Calculated properties

With r2SCAN+rVV10, we obtain for a tellurium-for-selenium substitution in orthorhombic GeAsSe (Pnna) a net atomic charge of Te from Bader analysis, defect charge state 0 of -0.21 e.